Computed values

Crystal; Symmetry; System; Functional; Remark; ΔHf [eV/atom]
ordered PbS0.4Se0.6; Immm; -; rev-vdW-DF2; doubtful: it includes the strain energy of another functional's geometry; -0.6
Au2Ag2La; Immm; -; PET-OMat-S (machine-learned potential); -; -0.4
VLaO4; I4_1/a; initial space group I41/a; PBEsol; -; -3.1
Hg4RhNi; I4/mmm; -; PET-OMat-S (machine-learned potential); -; 0.0
CrRb3O3F3; R3; -; PBEsol; -; -2.3
AlAu8; I4/mmm; -; SevenNet-l3i5 (machine-learned potential); -; -0.1
SnMo2P; Pmn2_1; -; LDA; doubtful: it includes the strain energy of another functional's geometry; -0.2
ordered Cd0.4Zn0.6Te; R3m; -; r2SCAN; -; -0.5
Au3Si; Pmm2; -; LDA; doubtful: it includes the strain energy of another functional's geometry; 0.1
AlCaSiN3; P2_1; -; vdW-DF-cx; doubtful: it includes the strain energy of another functional's geometry; -1.5
ordered In0.2Ga0.4Al0.4As; I-4m2; -; r2SCAN; -; -0.5
AgNaF2; P6_3/mmc; -; r2SCAN+rVV10; -; -2.1
Y6Ge3Se2S; C2/m; -; PET-OMAD-S (machine-learned potential); -; -1.5
AlPt2TiLa; I-4m2; -; SCAN; doubtful: it includes the strain energy of another functional's geometry; -1.3
Cr3Si-type AlMo3; -; -; LDA; -; -0.3
ordered Sr0.5Ca0.5La2InN; I4/mmm; -; BLYP; -; -0.9